Simulation summary

We ran DFT (r2SCAN) on MoSc (Pm3̄m) and found that its largest atomic moment is 1.36 μB, its magnetisation is 0.00 T, its size of the spin polarisation at Fermi level is 0.00 % and its lead of parallel spins over the best other order is -15.8 meV per magnetic atom.

When AsCuMnO₄ (Cmcm) is calculated with r2SCAN+U, the calculated least direct gap is 1.64 eV.

We ran DFT (r2SCAN) on Ba3YInSb4 (Pnnm) and found that its volume is 38.4 Å³ per atom.

We ran DFT (r2SCAN) on Al2O3 (C2/c) and found that its energy of formation is -3.04 eV per atom. Measurements on Al2O3 (corundum (α), R-3c) find a formation enthalpy of -399.09 kcal/mol (298 K).

When Cr₃O₁₂Si₄ (P2₁) is calculated with r2SCAN+U+rVV10, the bulk modulus is 140 GPa.

When the (011) surface plane of LiO₂ (Cccm) is calculated with DFT (r2SCAN) (remark: perhaps lowered by a distortion), the surface energy is 0.39 J/m².

We ran DFT (r2SCAN) on Mn₅Pd₃ (Cmmm) and found that its largest atomic moment is 4.14 μB, its magnetisation is 0.30 T, its size of the spin polarisation at Fermi level is 47 % and its lead of parallel spins over the best other order is -118 meV per magnetic atom.

We ran r2SCAN+U on FeGa₄NaO₈ (Pm) and found that its largest atomic moment is 3.92 μB, its magnetisation is 0.00 T and its lead of parallel spins over the best other order is -122 meV per magnetic atom.